Simulation summary

Compound & Symmetry & System & Theory & Remark & Result \\
\hline
Ga$_{2}$B$_{5}$As$_{2}$Sb$_{5}$ & #160 & - & r2SCAN & - & electronic DOS in a window of about ±0.4 eV centered on the Fermi energy 0.135 states/eV per atom \\
Y$_{6}$AsP$_{4}$Bi & #12 & uniaxially strained by +1.6% along [001] & SCAN & - & electronic DOS in a window of about ±0.4 eV centered on the Fermi energy 0.115 states/eV per atom \\
Sc2NiSi4 & Ibam & - & BLYP & - & electronic DOS in a window of about ±0.4 eV centered on the Fermi energy 0.452 states/eV per atom \\
Pd$_{6}$AuCu$_{2}$Sn$_{3}$ & #47 & (010) biaxial strain, ε = -1.5% & r2SCAN+SOC & - & electronic DOS in a window of about ±0.4 eV centered on the Fermi energy 0.435 states/eV per atom \\
CoIrSb$_{2}$O$_{8}$ & #2 & (010) biaxial strain, ε = +1.5% & LDA & - & electronic DOS in a window of about ±0.4 eV centered on the Fermi energy 0.525 states/eV per atom \\
LaCe2Fe3Ge9 & Fmm2 & - & SOGGA & - & electronic DOS in a window of about ±0.4 eV centered on the Fermi energy 1.400 states/eV per atom \\
Sb$_{4}$S$_{3}$ & #166 & (0001) biaxial strain, ε$_{∥}$ = -1.5%, ε$_{⊥}$ = 0 & rev-vdW-DF2 & - & electronic DOS in a window of about ±0.4 eV centered on the Fermi energy 0.139 states/eV per atom; E$_{strained}$ − E$_{unstrained}$ 4.817 meV atom⁻¹; avg. in-plane stress (+ = tension) -1.980 GPa \\
ZrTi$_{2}$SnS$_{8}$ & #12 & +4.5% shear, axes [010] and [001] & r2SCAN & - & electronic DOS in a window of about ±0.4 eV centered on the Fermi energy 0.126 states/eV per atom; E$_{strained}$ − E$_{unstrained}$ 2.776 meV atom⁻¹; shear component of the stress tensor 0.899 GPa \\
W2Pd2AgAu & Imma & - & SCAN+rVV10 & - & electronic DOS in a window of about ±0.4 eV centered on the Fermi energy 0.422 states/eV per atom \\
MoAl$_{5}$ & #182 & - & AM05 & - & electronic DOS in a window of about ±0.4 eV centered on the Fermi energy 0.200 states/eV per atom \\
CrZn$_{3}$ & #139 & NM calculation & r2SCAN & - & electronic DOS in a window of about ±0.4 eV centered on the Fermi energy 0.856 states/eV per atom; total energy with respect to the ferromagnetically initialized calculation 929.3 meV per Cr atom \\
Sc3Co4Si4 & Immm & - & PBEsol & - & electronic DOS in a window of about ±0.4 eV centered on the Fermi energy 0.730 states/eV per atom \\
Pt$_{3}$Ni$_{5}$Ge$_{3}$Si$_{5}$ & #8 & P = 3 GPa & LDA & - & electronic DOS in a window of about ±0.4 eV centered on the Fermi energy 0.313 states/eV per atom \\
MnFe3 & Pmma & - & r2SCAN & - & electronic DOS in a window of about ±0.4 eV centered on the Fermi energy 0.721 states/eV per atom; DOS spin polarization near E$_{F}$ 18.15 %; maximum local spin moment 2.708 Bohr magnetons \\
ordered Nb$_{3}$Mo$_{0.25}$W$_{0.75}$ & #139 & (001) biaxial strain, ε = -1% & r2SCAN & - & electronic DOS in a window of about ±0.4 eV centered on the Fermi energy 1.062 states/eV per atom; E$_{strained}$ − E$_{unstrained}$ 4.014 meV atom⁻¹; avg. in-plane stress (+ = tension) -3.274 GPa \\
Si$_{8}$Ge$_{3}$C$_{3}$Sn$_{2}$ & #6 & P = 3 GPa & SCAN+rVV10 & - & electronic DOS in a window of about ±0.4 eV centered on the Fermi energy 0.103 states/eV per atom \\
W$_{6}$CoPtNi$_{4}$ & #38 & (100) biaxial strain, ε = -4.5% & OFR2 & - & electronic DOS in a window of about ±0.4 eV centered on the Fermi energy 0.843 states/eV per atom; E$_{strained}$ − E$_{unstrained}$ 113.4 meV atom⁻¹; avg. in-plane stress (+ = tension) -29.01 GPa \\
OsInO$_{4}$ & #14 & - & r2SCAN & - & electronic DOS in a window of about ±0.4 eV centered on the Fermi energy 0.277 states/eV per atom; DOS spin polarization near E$_{F}$ 6.58 %; maximum local spin moment 1.835 Bohr magnetons \\
La3Sc3P2As3Sb & Cm & - & rev-vdW-DF2 & - & electronic DOS in a window of about ±0.4 eV centered on the Fermi energy 0.185 states/eV per atom \\
Hf$_{4}$Mn$_{2}$Fe$_{3}$Co$_{3}$ & #166 & - & PBEsol & - & electronic DOS in a window of about ±0.4 eV centered on the Fermi energy 1.082 states/eV per atom; DOS spin polarization near E$_{F}$ 4.22 %; shear modulus (VRH average) 89.92 GPa; aggregate Young's modulus Y (VRH) 232.7 GPa; maximum local spin moment 1.720 Bohr magnetons; configurational energy (P-1 ordering taken as zero) -15.21 meV atom⁻¹ \\
Ta5CoRu5Pt & Imm2 & +4.5% shear strain between [010] and [001] & HSE06 & - & electronic DOS in a window of about ±0.4 eV centered on the Fermi energy 0.481 states/eV per atom \\
Ta$_{2}$TiSi$_{3}$C$_{6}$ & #156 & - & LDA & doubtful: the average over energy may be far from the value at the Fermi level itself, and can even change the other way & electronic DOS in a window of about ±0.4 eV centered on the Fermi energy 0.317 states/eV per atom \\
CuInSn & #42 & - & LDA & - & electronic DOS in a window of about ±0.4 eV centered on the Fermi energy 0.360 states/eV per atom \\
MoZr$_{5}$N$_{5}$ & #12 & in the HfZr$_{5}$N$_{5}$ lattice & MS-B86bl & - & electronic DOS in a window of about ±0.4 eV centered on the Fermi energy 0.506 states/eV per atom \\
ordered Zr$_{0.5}$Ti$_{0.5}$N & #5 & (010) biaxial strain, ε = -3% & LDA & - & electronic DOS in a window of about ±0.4 eV centered on the Fermi energy 0.377 states/eV per atom \\
Yb$_{3}$Ag$_{2}$HgGe$_{3}$ & #44 & - & PBEsol & doubtful: the average over energy may be far from the value at the Fermi level itself, and can even change the other way & electronic DOS in a window of about ±0.4 eV centered on the Fermi energy 4.389 states/eV per atom \\
Ba2ScSnO6 & P4/mmm & P4/mmm order with 33% unlike pairs & TM & - & electronic DOS in a window of about ±0.4 eV centered on the Fermi energy 0.717 states/eV per atom \\
TaNb3Ni8 & P3m1 & +1% biaxial strain in the (10-10) plane & r2SCAN & - & electronic DOS in a window of about ±0.4 eV centered on the Fermi energy 1.292 states/eV per atom; E$_{strained}$ − E$_{unstrained}$ 2.840 meV atom⁻¹; avg. in-plane stress (+ = tension) 3.742 GPa \\
Ga3B5N6Sb2 & Pm & - & LDA & doubtful: the cells may differ in a second way, such as a distortion that only some of them made, so their differences needn't come from the stated change & electronic DOS in a window of about ±0.4 eV centered on the Fermi energy 0.130 states/eV per atom \\
NbW$_{3}$SSe$_{7}$ & #156 & P = 3 GPa & optB88-vdW & - & electronic DOS in a window of about ±0.4 eV centered on the Fermi energy 0.225 states/eV per atom \\
Hf$_{2}$Zr$_{2}$Pt$_{3}$Au & #38 & - & HSE06 & - & electronic DOS in a window of about ±0.4 eV centered on the Fermi energy 0.684 states/eV per atom \\
Cd$_{3}$Sn$_{3}$Se$_{5}$Te & #12 & in the Pb$_{3}$Sn$_{3}$Se$_{5}$Te lattice & r2SCAN & doubtful: the cells may differ in a second way, such as a distortion that only some of them made, so their differences needn't come from the stated change & electronic DOS in a window of about ±0.4 eV centered on the Fermi energy 0.156 states/eV per atom \\